DFT results

ordered CdSn0.5Ge0.5P2 (I-4, #82), temperature: 300, carriers: electrons, doping: 19 by r2SCAN meta-GGA => effective PO phonon energy ħω_PO 37 meV, longitudinal modulus M passed to AMSET 116 GPa